Calculated properties

formula & case & method & remark & result \\
\hline
a-SiO2 with OH coverage of 4.1 nm⁻² & C atom (in C5H13O2Si; bonded to 3 H and C) of the adsorbed product of the step O-H* + Si(nPr)(OMe)3 → O-Si(nPr)(OMe)2* + MeOH, coverage 0.69 per nm² & PBEsol ΔSCF on r2SCAN+rVV10 geometries & not checked against measurements; one small patch, and a learned potential made the glass; the surface is metastable, as it has a lower form; the product may have lower forms & core-level C 1s binding-energy shift (relative to C bonded to 3 H and C in gaseous Si(nPr)(OMe)3) 0.23 eV \\
surface-hydroxylated m-HfO2(-111) (2.3 OH_t and 2.3 OH_br per nm²) & C atom (bonded to H, 2 C and Ru; one of 4 alike) of intact adsorbed tricarbonyl(1,3-cyclohexadiene)ruthenium, coverage 0.76 per nm² & PBEsol ΔSCF on r2SCAN+rVV10 geometries & not checked against measurements & core-level C 1s binding-energy shift (relative to C bonded to H, 2 C and Ru in gaseous Ru(chd)(CO)3, 1.43, 1.51 and 2.22 Å from its heavy neighbours) -0.25 eV \\
Ru(0001)-(2×2) with 0.25 ML of O in hcp sites & C atom (bonded to 2 C and N) of intact adsorbed aniline, coverage 0.99 per nm² & RPBE ΔSCF on r2SCAN+rVV10 geometries & not checked against measurements & core-level C 1s binding-energy shift (relative to C bonded to N and 2 C in gaseous aniline, after adding the adsorbate-free surface's work function) -0.80 eV \\
clean Si(100)-p(2×2) surface with asymmetric dimers & C atom (bonded to H and 2 C; one of 2 alike) of intact adsorbed benzene, coverage 0.85 per nm² & HSE06 ΔSCF on r2SCAN+rVV10 geometries & not checked against measurements & core-level C 1s binding-energy shift (relative to C bonded to H and 2 C in gaseous C6H6) -1.27 eV \\
bare Mo(110) slab & C atom (in C5H4; bonded to H and 2 C, and to 2 Mo of the surface; one of 2 alike) of the adsorbed product of the step C5H5* → C5H4* + H* (earlier: Cp is adsorbed alone), coverage 0.89 per nm² & PBEsol ΔSCF on r2SCAN+rVV10 geometries & not checked against measurements; the product may have lower forms & core-level C 1s binding-energy shift (relative to C bonded to H and 2 C in gaseous CpH, 1.35 and 1.46 Å from its heavy neighbours, after adding the adsorbate-free surface's work function) -0.91 eV \\
amorphous Al2O3 with 7.2 OH per nm² & C atom (bonded to 2 H, C and Al; C-C 1.54 Å, C-Al 1.99 Å; one of 2 alike) of intact adsorbed AlEt3, coverage 0.90 per nm² & PBEsol ΔSCF on r2SCAN+rVV10 geometries & not checked against measurements; one small patch, and a learned potential made the glass; the surface is metastable, as it has a lower form & C 1s chemical shift referenced to C attached to 2 H, C and Al in triethylaluminum (TEA) vapor -1.54 eV \\
TiN(111) with a mixed O/OH termination (O:OH = 2:1) filling all sites of the next N layer & C atom (bonded to 3 H and Al; one of 2 alike) of intact adsorbed AlMe2Cl, coverage 1.08 per nm² & r2SCAN ΔSCF on r2SCAN+rVV10 geometries & not checked against measurements; an idealized termination; the hole is probably overscreened in this small cell & C 1s core-level shift (CLS) referenced to C coordinated by 3 H and Al in the free AlMe2Cl molecule, aligned to the vacuum level by adding the adsorbate-free surface's work function -2.67 eV; final-state (screening) part of the C 1s shift (relative to C bonded to 3 H and Al in gaseous AlMe2Cl, after adding the adsorbate-free surface's work function) -1.44 eV \\
bare RuAl(110) surface & C atom (bonded to 3 H and B) of intact adsorbed BMe3, coverage 1.00 per nm² & PBEsol ΔSCF on r2SCAN+rVV10 geometries & not checked against measurements & core-level C 1s binding-energy shift (relative to C bonded to 3 H and B in gaseous BMe3, after adding the adsorbate-free surface's work function) -1.76 eV \\
pristine β-Si3N4(0001) & C atom (in C2H5; bonded to 2 H and C, and to Si of the surface) of reacted ZnEt2 (split into C2H5Zn (on N and Si) and C2H5 (on Si)), coverage 0.67 per nm² & r2SCAN ΔSCF on r2SCAN+rVV10 geometries & not checked against measurements; the surface is metastable, as it has a lower form; other products may be lower & core-level C 1s binding-energy shift (relative to C bonded to 2 H, C and Zn in gaseous ZnEt2) -0.47 eV; initial-state part of the C 1s shift (relative to C bonded to 2 H, C and Zn in gaseous ZnEt2) 0.49 eV; final-state (screening) part of the C 1s shift (relative to C bonded to 2 H, C and Zn in gaseous ZnEt2) -0.96 eV \\